First-principles data

1. α-cristobalite SiO2(101) with 4.9 single silanols per nm², band of the wag of CH2 bonded to two C (mixed with the twist of CH2 bonded to two C; 4 modes per cell) at the reacting site after the step O-H* + Ir(EtCp)(cod) → O-Ir(cod)* + EtCpH (cod = 1,5-cyclooctadiene), 1.6 nm² cell: rev-vdW-DF2 (remark: not checked against measurements; the product may have lower forms) infrared intensity I_⊥ (per cell, field perpendicular to the surface plane) 0.6 km/mol